With HSE06 hybrid DFT, we obtain for a Ga atom (bonded to 3 O at 1.92 to 2.08 Å and 1 Sb at 2.69 Å; at the interface) in a stack of Al2O3 on Ga-terminated GaSb(001) (remark: one small model of the interface) an IAO-derived net atomic charge q(Ga) in the ground state of 0.73 e.